* zincblende SiGe, v_Si–v_Ge center, an ordered alloy, charge -1, spin 1/2, about C1 symmetry, nucleus: Ge with 4 Si at 2.41 to 2.60 Å, 5.32 Å from the atom with the most spin: r2SCAN on HSE06 geometries (remark: the ground state is unsure; sensitive to the k-mesh; rough, as it's sensitive to the k-mesh; the isotropic part lacks core polarization) isotropic ⁷³Ge hyperfine coupling a -17.6 MHz, axial ⁷³Ge hyperfine coupling b (A∥ = a + 2b) -1.48 MHz